r²SCAN+U run on orthorhombic Ba₂Mn₂O₅ (barium manganese oxide) in Cmcm, orthorhombic finished: bulk modulus = 95 GPa